1. orthorhombic RaB2O4 (space group #60): r2SCAN+rVV10 ρ 5.00 g/cm3, energy relative to the most stable decomposition products 25 meV/atom, atomization energy per atom 6.53 eV per atom
2. monoclinic Ti4Os5Ge (space group #12): DFT (r2SCAN) V/N 14.4 Å³/atom
3. triclinic ordered GeSe0.875S0.125 (space group #2): r2SCAN+D4 net magnetic moment μ 0.00 Bohr magnetons per atom
4. tetragonal Ba2CaZrH2O4 (space group #123): r2SCAN+U ΔSCF, scaled to measurement (remark: in a strongly distorted host) predicted lowest Ce³⁺ 4f → 5d excitation energy 1.81 eV
5. D023 MnPd3: DFT (r2SCAN) elongation of the equilibrium crystal habit 1.01, Wulff shape flatness 1, weighted surface energy of the Wulff shape 1.59 J/m², energy of formation of a 5 nm nanocrystal -0.175 eV per atom, sphericity of the Wulff shape 0.93
6. hexagonal BaNi2Al9 (space group #191): DFT (r2SCAN) bulk modulus K 86 GPa
7. BSe (space group R3m): hybrid DFT (HSE06) calculated smallest direct gap 3.96 eV
8. Sn2TeSe (space group Pmc21): the study of doping limits (r2SCAN+rVV10, against HSE06's band edges) p-type doping limit relative to the valence band maximum -0.55 eV, depth of the n-type pinning level below the bottom of the conduction band 0.07 eV
9. CaMgW2N4 (space group P-3m1), (10-10) surface: r2SCAN+rVV10 surface energy γ 2.68 J/m²
10. tetragonal NaMg2GaTe4 (space group #82): r2SCAN+rVV10 formation energy -0.81 eV per atom
11. monoclinic ordered Sr0.5Ca0.5O2 (space group #14): HSEsol formation energy -2.04 eV per atom
12. SrMg2N2 (space group Pnma): hybrid DFT (HSE06) formation energy -0.66 eV per atom
13. monoclinic La3Mg2Be4P3N12 (space group #5): hybrid DFT (HSE06) calculated bandgap 3.72 eV
14. (100)-oriented triclinic CaSi4O9 surface (space group #2): DFT (r2SCAN) surface energy γ 0.65 J/m²
15. tetragonal BiCu15MgZn8Ge7S32 (space group #81): r2SCANh V/N 19.1 Å³/atom
16. monoclinic BaRuO4 (space group #14): DFT (r2SCAN) maximum atomic magnetic moment μ_max 0.79 μ_B, saturation magnetic polarisation Js 0.00 T, energy of the lowest non-ferromagnetic order relative to the ferromagnetic state -5 meV per magnetic atom
17. BiNb18Sb10Te31 (space group P3m1): r2SCAN+rVV10 shear modulus G 70 GPa, E-modulus 170 GPa
18. tetragonal NaGaSi2O6 (space group #88): hybrid DFT (HSE06) calculated smallest direct gap 5.97 eV
19. Y2C electride (space group R-3m), (0001) surface: r2SCAN+rVV10 surface energy γ 0.98 J/m²
20. monoclinic Na2Li2Rh4Pd8Ge3Si3 (space group #12): DFT (r2SCAN) V/N 14.3 Å³/atom
21. Zn4Se3S (space group R3m): r2SCAN+U, scaled to measurement Mn²⁺ emission energy (r2SCAN+U) 2.25 eV
22. tetragonal AuInSe2 (space group #121), temperature: 300, carriers: electrons, doping: 19: DFT (r2SCAN) effective polar phonon energy 15 meV, input longitudinal modulus for the AMSET calculation 34 GPa
23. Al2TeO6 (space group Pnma): DFT (r2SCAN) high-frequency dielectric constant ε∞ (r2SCAN) 3.55
24. (010)-oriented orthorhombic PdHg2 surface (space group #65): r2SCAN+rVV10 surface energy γ 0.71 J/m²